First-principles data

one Ni adatom on the Rh(111) surface biaxially compressed by 1.5%; RPBE (remark: not checked against measurements; functionals disagree on its spin); hopping diffusion barrier E_hop along the lowest-barrier direction: 0.143 eV
one Mn adatom on the Cu(110) surface biaxially compressed by 3%; DFT (PBEsol) (remark: not checked against measurements); hopping diffusion barrier E_hop along the lowest-barrier direction: 0.173 eV; Ed (hopping, second easiest direction): 1.195 eV; activation energy for adatom exchange with a surface atom: 0.148 eV
Sb adatom on Pt(111); DFT (PBEsol) (remark: the same calculation in r2SCAN+rVV10 missed its lab check on barriers); hopping diffusion barrier E_hop along the lowest-barrier direction: 0.268 eV
single yttrium adatom on the clean tantalum-terminated (0001) surface of θ-TaN; RPBE (remark: the same calculation in r2SCAN+rVV10 missed its lab check on barriers); hopping diffusion barrier E_hop along the lowest-barrier direction: 0.105 eV
a single Ag adatom on Ru(0001) under 1.5% of biaxial compression; RPBE (remark: not checked against measurements); hopping diffusion barrier E_hop along the lowest-barrier direction: 0.051 eV
lone Au atom adsorbed on Mo(110) with both in-plane lattice constants expanded by 1.5%; DFT (PBEsol) (remark: not checked against measurements); hopping diffusion barrier E_hop along the lowest-barrier direction: 0.238 eV
lone Cu atom adsorbed on Al(111) with both in-plane lattice constants expanded by 3%; DFT (PBEsol) (remark: not checked against measurements); hopping diffusion barrier E_hop along the lowest-barrier direction: 0.065 eV; activation energy for adatom exchange with a surface atom: 0.149 eV